crystal	system	method	remark	directionally averaged hole effective mass (harmonic mean) [m₀]
thortveitite-type O7V2Zn2	-3.6% [100] uniaxial strain	PBEsol	doubtful	3.001